At the DFT (r2SCAN) level, Sr6Y2Ga4O15 in C2 shows a conduction-band effective mass of 0.43 m₀.